1. gaseous CF3CH2CF3⁻, doublet, rearranged, anion of: 1,1,1,3,3,3-hexafluoropropane: ωB97X-D3(BJ) (remark: the ion is at best metastable) lowest net atomic charge on F from Hirshfeld population analysis -0.36 e, most positive F net atomic charge by Hirshfeld partitioning -0.12 e, min. Hirshfeld spin on one F atom 0.00, max. Hirshfeld spin on any one F atom 0.10
2. gaseous CHF2CHF⁻, singlet, in loosely held pieces, anion of: 1,2,2-trifluoroethyl radical: ωB97X-D3(BJ) lowest net atomic charge on F from Hirshfeld population analysis -0.66 e, most positive F net atomic charge by Hirshfeld partitioning -0.12 e
3. gaseous i-C3F7⁺, singlet, cation of: heptafluoroisopropyl radical: ωB97X-D3(BJ) lowest net atomic charge on F from Hirshfeld population analysis 0.00 e, most positive F net atomic charge by Hirshfeld partitioning 0.17 e, lowest net atomic charge on C from Hirshfeld population analysis 0.26 e, most positive C net atomic charge by Hirshfeld partitioning 0.30 e
4. gaseous CH2FCF2, name: 1,1,2-trifluoroethyl radical: ωB97X-D3(BJ) lowest net atomic charge on F from Hirshfeld population analysis -0.12 e, most positive F net atomic charge by Hirshfeld partitioning -0.06 e, Hirshfeld charge q of the C atom without C–H bonds 0.11 e, Hirshfeld group charge of CH2 0.14 e, min. Hirshfeld spin on one F atom 0.05, max. Hirshfeld spin on any one F atom 0.11